DFT results

HfZrO4 (space group Pc), Ta on Hf's site, net spin 1 μB at charge -2 and 0 μB at charge -3 by HISS (remark: one charge is never the lowest (negative U); a lower electronic state was found; such values missed their lab check) => vertical photoionization energy (electron release from charge -3) 1.89 eV
aluminum arsenide, germanium incorporated on the aluminum sublattice, overall spin moment 0 μB when the defect charge is +1, 1 μB when it is 0 by DFT-HSE06 (remark: such energies were too low in their lab check) => vertical photoionization energy (electron release from charge 0) 0.43 eV, vertical emission energy if radiative (hole capture at charge 0) 1.65 eV, vertical photoionization energy (hole release from charge +1) 2.06 eV
hafnon (hafnium silicate), silicon-on-hafnium antisite defect, overall spin moment 0 μB when the defect charge is 0, 1 μB when it is -1 by DFT-r2SCAN (remark: such energies were too low in their lab check) => vertical photoionization energy (electron release from charge -1) 3.78 eV, vertical emission energy if radiative (hole capture at charge -1) 2.21 eV
sinoite (disilicon dinitride oxide), antimony incorporated on the silicon sublattice, net magnetization 1 μB (q = -2), 0 μB (q = -3), metastable geometry for q = -3 by HISS (remark: one charge is never the lowest (negative U); the same atoms are lower as another defect; such values missed their lab check) => vertical photoionization energy (electron release from charge -3) 2.64 eV, vertical emission energy if radiative (hole capture at charge -3) 4.79 eV
rutile germania (space group P4₂/mnm), oxygen vacancy, overall spin moment 1 μB when the defect charge is +1, 0 μB when it is 0 by DFT-r2SCAN (remark: one charge is never the lowest (negative U); such energies were too low in their lab check) => vertical photoionization energy (electron release from charge 0) 2.20 eV, vertical emission energy if radiative (hole capture at charge 0) 0.30 eV
β-silicon nitride (space group P6₃/m), boron–carbon defect pair (B_Si–C_Si), overall spin moment 1 μB when the defect charge is -2, 0 μB when it is -3 by DFT-HSE06 (remark: the pair isn't bound at some charges; such energies were too low in their lab check) => vertical photoionization energy (electron release from charge -3) 3.62 eV, vertical emission energy if radiative (hole capture at charge -3) 2.15 eV
cubic yttria (space group Ia3̄), zirconium incorporated on the yttrium sublattice, 6-fold O-coordinated Y site, mean distance 2.28 Å, total magnetic moment 0 μB for q = +1 and 1 μB for q = 0, metastable configuration for q = +1 by DD-r²SCAN (remark: such values missed their lab check) => vertical photoionization energy (electron release from charge 0) 2.32 eV
2H-WSe2 (space group P63/mmc), Re on W's site, net spin 1 μB at charge 0 and 0 μB at charge -1 by DFT-HSE06 (remark: such energies were too low in their lab check) => vertical photoionization energy (electron release from charge -1) 0.26 eV, vertical emission energy if radiative (hole capture at charge -1) 1.18 eV
bixbyite indium(III) oxide (space group Ia3̄), tellurium incorporated on the oxygen sublattice, overall spin moment 0 μB when the defect charge is +2, 1 μB when it is +1 by HISS (remark: one charge is never the lowest (negative U); such values missed their lab check) => vertical photoionization energy (electron release from charge +1) 2.09 eV
rutile titanium dioxide (space group P4₂/mnm), iridium incorporated on the titanium sublattice, overall spin moment 0 μB when the defect charge is -1, 1 μB when it is -2 by DFT-HSE06 (remark: depends on the cell's size; such energies were too low in their lab check) => vertical photoionization energy (electron release from charge -2) 1.23 eV
magnesium oxide, platinum incorporated on the magnesium sublattice, overall spin moment 1 μB when the defect charge is -1, 0 μB when it is -2 by DFT-HSE06 (remark: such energies were too low in their lab check) => vertical photoionization energy (electron release from charge -2) 3.42 eV, vertical emission energy if radiative (hole capture at charge -2) 3.12 eV
C (space group Fd-3m), Zr on C's site, net spin 0 μB at charge 0 and 1 μB at charge -1 by HISS (remark: such values missed their lab check) => vertical photoionization energy (electron release from charge -1) 0.81 eV, vertical emission energy if radiative (hole capture at charge -1) 5.21 eV
monoclinic hafnia, tungsten–hydrogen defect pair (W_Hf–Hᵢ), net magnetization 2 μB (q = +1), 1 μB (q = 0), metastable geometry for q = +1 by HISS (remark: such values missed their lab check) => vertical photoionization energy (electron release from charge 0) 5.78 eV
zinc oxide, phosphorus incorporated on the oxygen sublattice, overall spin moment 0 μB when the defect charge is +1, 1 μB when it is 0 by HISS (remark: one charge is never the lowest (negative U); a lower electronic state was found; such values missed their lab check) => vertical photoionization energy (electron release from charge 0) 3.18 eV, vertical emission energy if radiative (hole capture at charge 0) 0.28 eV
InGaZnO4 (space group P2/m), N on O's site next to Zn on Ga's site, with its cations ordered, on the O site with 1 Ga + 3 In neighbours at a mean 2.15 Å, net spin 1 μB at charge +3 and 2 μB at charge +2, in a metastable form at charge +2 by DFT-HSE06 (remark: it has rearranged away from the named sites; an unsure charge correction; such energies were too low in their lab check) => vertical photoionization energy (electron release from charge +2) 1.26 eV, vertical emission energy if radiative (hole capture at charge +2) 1.76 eV
hexagonal La2O3 (space group P-3m1), Bi on La's site, net spin 0 μB at charge 0 and 1 μB at charge -1, in a metastable form at charge 0 by DFT-r2SCAN (remark: one charge is never the lowest (negative U); such energies were too low in their lab check) => vertical photoionization energy (electron release from charge -1) 2.22 eV